First-principles data

| formula | symmetry | case | method | remark | cobalt-59 hyperfine interaction tensor eigenvalue closest to zero [MHz] | ⁵⁹Co principal A value (middle by magnitude) [MHz] | principal value of A(⁵⁹Co) with the largest absolute value [MHz] | core contribution to the ⁵⁹Co Fermi-contact hyperfine constant [MHz] |
|---|---|---|---|---|---|---|---|---|
| 4H-silicon carbide | #186 | cobalt interstitial (Co<sub>i</sub>), 4H polytype, charge +1, spin 1, about C3v symmetry, nucleus: Co with 6 C at 2.12 to 2.29 Å and 6 Si at 2.12 to 2.53 Å, part of the defect and with the most spin | DFT-HSE06 | transition-metal guests' couplings missed their lab check; the orbital term is left out, and may be large | -144 | -144 | -153 | -207 |